DFT results

LiLuRh (Pnma) by DFT (PBE) => magnetization M 0.00 μB/atom
Ba2NiGe3 (P6/mmm) by r2SCAN meta-GGA => shear elastic modulus 37 GPa, Young's modulus (Y) 90 GPa
TlBiCdTe3 (R3m) by r²SCAN with spin-orbit coupling => r²SCAN spin-splitting energy ΔE at the VBM 66 meV, r2SCAN spin splitting at the conduction band minimum 151 meV, α_R (CBM, r2SCAN) 2.49 eV Å, proportion of conduction band edge spin polarization along one axis, r2SCAN meta-GGA 50 %, overall single-axis fraction of the CBM spin texture (r2SCAN) 50 %
BeHF (Pmna) by HSE06 hybrid DFT => calculated direct band gap 7.34 eV
PaOBrF2 (C2/m) by r²SCAN+rVV10 => calculated band gap E_g 2.49 eV
MnFeSiN3 (Cc) by r2SCAN meta-GGA => magnetization M 0.00 μB/atom
Cs3SbSe4 (I-43m) by r²SCAN+rVV10 => density 4.38 g/cm³, ΔE vs. competing phases 42 meV atom⁻¹, cohesion energy 3.04 eV atom⁻¹
EuRh5InAs2 (P4/mmm) by DFT (PBE) => largest atomic magnetic moment 6.65 μ_B, spontaneous magnetization 0.00 T, Fermi-level spin polarization magnitude 0.0 %, energy by which FM order is favored over the best competing order -2 meV per magnetic atom
LiBH4 (Ama2) by r²SCAN+D4 => density 0.74 g/cm³, ΔE vs. competing phases 20 meV atom⁻¹; vs experiment: LiBH4 (Pnma): density 660 kg/m³, or 0.66 g/cm³ (298 K)
AuSrP (P63/mmc) by HSE06 hybrid DFT => average volume per atom 23.1 Å^3/atom
Na6Ba10W5O28 (I-4) by HSE06 hybrid DFT => average volume per atom 15.2 Å^3/atom
Co4Fe2MnTi (I4/mmm), transition: Curie by PBE linear response, mean field => MFA Curie temperature from linear-response J_ij 1757 K